PBEsol on rescaled r²SCAN geometries predicts that an excess fluorine atom in a-Ti35Al15N50 (in one cell, at the most stable site, with nearby atoms Al 1.82, Al 1.97, Ti 2.27 Å away, without zero-point energy) (remark: not checked against measurements; a learned potential made the glass) has a dissolution energy per atom from gaseous F2 at the most stable site of -4.84 eV.
PBEsol on rescaled r²SCAN geometries predicts that an excess fluorine atom in a-WN (avg. over cells, w/o ZPE) (remark: not checked against measurements; a cell of the glass isn't fully settled; a learned potential made the glass) has a dissolution energy per atom from gaseous F2 at the most stable site of -2.52 eV.
PBEsol on rescaled r²SCAN geometries predicts that an extra O atom in amorphous Ru72B28 (in one cell, at the most stable site, with nearby atoms B 1.44, Ru 2.04, Ru 2.10, Ru 2.16, Ru 2.44 Å away, without zero-point energy) (remark: not checked against measurements; a learned potential made the glass) has an absorption energy per atom at the most stable site relative to triplet-state O2 gas of -0.50 eV.
RPBE on rescaled r²SCAN geometries gives an extra Cl atom in amorphous Ti35Si22N43 (mean over cells, without zero-point energy) (remark: not checked against measurements; a most stable site has a host atom moved to another place, and a lower one may have been missed; the glass itself settled at a site, which makes this unsure; a learned potential made the glass) a dissolution energy per atom from gaseous Cl2 at the most stable site of -0.92 eV.
PBEsol on rescaled r²SCAN geometries predicts that an extra O atom in amorphous W2C (in one cell, at the most stable site, with nearby atoms W 2.12, W 2.17, W 2.18, W 2.18, W 2.23 Å away, without zero-point energy) (remark: not checked against measurements; a learned potential made the glass) has an absorption energy per atom at the most stable site relative to triplet-state O2 gas of -2.40 eV.
RPBE on rescaled r²SCAN geometries gives an excess oxygen atom in a-Ta50Si20N30 (before zero-point correction, for one supercell, atom in its lowest-energy position 1.98 Å, 2.08 Å, 2.18 Å and 2.33 Å from four nearby Ta atoms) (remark: not checked against measurements; the glass itself settled at a site, which makes this unsure; a learned potential made the glass) an absorption energy per atom at the most stable site relative to triplet-state O2 gas of -2.77 eV.
r2SCAN meta-GGA gives an extra O atom in amorphous TaC (in one cell, at the most stable site, with nearby atoms Ta 2.02, Ta 2.09, Ta 2.10, Ta 2.10 Å away, without zero-point energy) (remark: not checked against measurements; the glass itself settled at a site, which makes this unsure; a most stable site has a host atom moved to another place, and a lower one may have been missed; a learned potential made the glass) an absorption energy per atom at the most stable site relative to triplet-state O2 gas of -3.63 eV.
r2SCAN meta-GGA gives an excess chlorine atom in a-Ti37Al27C36 (1 cell, minimum-energy site, neighbor distances d(Ti) = 2.45, 2.48, 2.57 Å, excl. ZPE) (remark: not checked against measurements; a site's energy may be too low, if the glass itself settled; a most stable site has a host atom moved to another place, and a lower one may have been missed; a learned potential made the glass) a dissolution energy per atom from gaseous Cl2 at the most stable site of -0.56 eV.
PBEsol on rescaled r²SCAN geometries predicts that an extra H atom in amorphous Ta2N (in one cell, at the most stable site, with nearby atoms Ta 1.96, Ta 1.97, Ta 2.02 Å away, without zero-point energy) (remark: not checked against measurements; a learned potential made the glass) has a dissolution energy per atom from gaseous H2 at the most stable site of -0.56 eV.
RPBE on rescaled r²SCAN geometries predicts that an excess hydrogen atom in a-Ru50Ta50 (before zero-point correction, for one supercell, atom in its lowest-energy position 1.96 Å, 1.96 Å, 1.98 Å and 1.98 Å from four nearby Ta atoms) (remark: the same calculation in r2SCAN missed its lab check on diffusion barriers; a learned potential made the glass) has a dissolution energy per atom from gaseous H2 at the most stable site of -0.14 eV.
RPBE on rescaled r²SCAN geometries predicts that an excess fluorine atom in a-Ru50Ta50 (in one cell, at the most stable site, with nearby atoms Ta 2.15, Ta 2.16, Ru 2.28, Ta 2.28, Ta 2.68 Å away, without zero-point energy) (remark: not checked against measurements; a learned potential made the glass) has a dissolution energy per atom from gaseous F2 at the most stable site of -1.33 eV.
r2SCAN meta-GGA predicts that an excess hydrogen atom in a-Ir45Ta55 (before zero-point correction, for one supercell, atom in its lowest-energy position 1.90 Å, 1.94 Å, 1.97 Å and 2.29 Å from four nearby Ta atoms) (remark: this method missed its lab check on diffusion barriers; a learned potential made the glass) has a dissolution energy per atom from gaseous H2 at the most stable site of -0.37 eV.
RPBE on rescaled r²SCAN geometries predicts that an excess fluorine atom in a-Ti42Si8N50 (before zero-point correction, for one supercell, atom in its lowest-energy position 2.10 Å, 2.17 Å, 2.17 Å and 2.46 Å from four nearby Ti atoms) (remark: not checked against measurements; a most stable site has a host atom moved to another place, and a lower one may have been missed; a learned potential made the glass) has a dissolution energy per atom from gaseous F2 at the most stable site of -3.56 eV.
RPBE on rescaled r²SCAN geometries predicts that an extra F atom in amorphous Ti35Si22N43 (in one cell, at the most stable site, with nearby atoms Ti 2.01, Ti 2.02, Si 2.32 Å away, without zero-point energy) (remark: not checked against measurements; the glass itself settled at a site, which makes this unsure; a learned potential made the glass) has a dissolution energy per atom from gaseous F2 at the most stable site of -3.54 eV.
PBEsol on rescaled r²SCAN geometries predicts that an excess hydrogen atom in a-TiN (before zero-point correction, for one supercell, atom in its lowest-energy position 1.91 Å, 1.93 Å, 2.02 Å and 2.02 Å from four nearby Ti atoms) (remark: not checked against measurements; a learned potential made the glass) has a dissolution energy per atom from gaseous H2 at the most stable site of -0.86 eV.
r2SCAN meta-GGA predicts that an extra O atom in amorphous W4N (mean over cells, without zero-point energy) (remark: not checked against measurements; the glass itself settled at a site, which makes this unsure; a most stable site has a host atom moved to another place, and a lower one may have been missed; a learned potential made the glass) has an absorption energy per atom at the most stable site relative to triplet-state O2 gas of -2.81 eV.
PBEsol on rescaled r²SCAN geometries predicts that an excess hydrogen atom in a-Ta36Si14N50 (avg. over cells, w/o ZPE) (remark: not checked against measurements; a cell of the glass isn't fully settled; a learned potential made the glass) has a dissolution energy per atom from gaseous H2 at the most stable site of -0.53 eV.
RPBE on rescaled r²SCAN geometries gives an excess nitrogen atom in a-TiSi (in one cell, at the most stable site, with nearby atoms Si 1.85, Ti 2.08, Ti 2.09, Ti 2.10, Ti 2.14, Ti 2.16 Å away, without zero-point energy) (remark: not checked against measurements; a learned potential made the glass) a dissolution energy per atom from gaseous N2 at the most stable site of -1.76 eV.
PBEsol on rescaled r²SCAN geometries predicts that an excess oxygen atom in a-Ta50C25N25 (avg. over cells, w/o ZPE) (remark: not checked against measurements; a most stable site has a host atom moved to another place, and a lower one may have been missed; a learned potential made the glass) has an absorption energy per atom at the most stable site relative to triplet-state O2 gas of -3.94 eV.
PBEsol on rescaled r²SCAN geometries gives an excess chlorine atom in a-Ta2N (in one cell, at the most stable site, with nearby atoms Ta 2.51, Ta 2.56, Ta 2.67, Ta 2.68, Ta 2.78, N 2.79 Å away, without zero-point energy) (remark: not checked against measurements; the glass itself settled at a site, which makes this unsure; a most stable site has a host atom moved to another place, and a lower one may have been missed; a learned potential made the glass) a dissolution energy per atom from gaseous Cl2 at the most stable site of -1.30 eV.
RPBE on rescaled r²SCAN geometries predicts that an excess carbon atom in a-W2N (in one cell, at the most stable site, with nearby atoms W 2.04, W 2.05, W 2.17, W 2.21, W 2.22, W 2.42 Å away, without zero-point energy) (remark: not checked against measurements; a learned potential made the glass) has a solution energy at the most stable site (per atom, from diamond) of -0.26 eV.
r2SCAN meta-GGA predicts that an excess fluorine atom in a-Ta36Si14N50 (in one cell, at the most stable site, with nearby atoms Si 1.70, Ta 2.20, N 2.45 Å away, without zero-point energy) (remark: not checked against measurements; a cell of the glass isn't fully settled; a learned potential made the glass) has a dissolution energy per atom from gaseous F2 at the most stable site of -3.87 eV.
PBEsol on rescaled r²SCAN geometries predicts that an extra B atom in amorphous Ta2N (in one cell, at the most stable site, with nearby atoms Ta 2.30, Ta 2.33, Ta 2.36, Ta 2.43, Ta 2.44, Ta 2.47, Ta 2.49 Å away, without zero-point energy) (remark: not checked against measurements; a learned potential made the glass) has a solution energy at the most stable site (per atom, from α-rhombohedral B) of -1.62 eV.
PBEsol on rescaled r²SCAN geometries predicts that an extra F atom in amorphous TiN (in one cell, at the most stable site, with nearby atoms Ti 2.07, Ti 2.14, Ti 2.57 Å away, without zero-point energy) (remark: not checked against measurements; a cell of the glass isn't fully settled; a most stable site has a host atom moved to another place, and a lower one may have been missed; a learned potential made the glass) has a dissolution energy per atom from gaseous F2 at the most stable site of -4.51 eV.
RPBE on rescaled r²SCAN geometries gives an excess oxygen atom in a-Ta50N32O18 (before zero-point correction, for one supercell, atom in its lowest-energy position 2.04 Å, 2.14 Å, 2.15 Å and 2.28 Å from four nearby Ta atoms) (remark: not checked against measurements; a learned potential made the glass) an absorption energy per atom at the most stable site relative to triplet-state O2 gas of -3.58 eV.
PBEsol on rescaled r²SCAN geometries gives an extra Cl atom in amorphous WN (mean over cells, without zero-point energy) (remark: not checked against measurements; a most stable site has a host atom moved to another place, and a lower one may have been missed; the glass itself settled at a site, which makes this unsure; a learned potential made the glass) a dissolution energy per atom from gaseous Cl2 at the most stable site of -0.06 eV.
RPBE on rescaled r²SCAN geometries predicts that an extra H atom in amorphous Ti35Al15N50 (in one cell, at the most stable site, with nearby atoms Al 1.84, Ti 1.92, Ti 2.06 Å away, without zero-point energy) (remark: not checked against measurements; a learned potential made the glass) has a dissolution energy per atom from gaseous H2 at the most stable site of -0.50 eV.
r2SCAN meta-GGA predicts that an extra C atom in amorphous WSi2 (in one cell, at the most stable site, with nearby atoms Si 1.96, W 2.07, W 2.09, W 2.11, W 2.11 Å away, without zero-point energy) (remark: not checked against measurements; a learned potential made the glass) has a solution energy at the most stable site (per atom, from diamond) of 0.44 eV.